Computed values

Fe (space group I-43m) / LDA / DOS within ~0.4 eV of EF 1.556 states/eV per atom / spin polarisation near the Fermi level 3.57 % / highest spin moment of any atom 1.912 Bohr magnetons; vs measured: Fe (γ (fcc)): ordered moment 0.7 μB (for Fe, precipitates in fcc copper, 1.5-4.6 K, neutron diffraction)
PbCaRu2O6 (space group I-42m), -2% uniaxial strain along [100] / MACE-MPA-0 (machine-learned potential) / total energy per atom referenced to zero strain 1.543 meV per atom / uniaxial stress σ (positive in tension) -1.997 GPa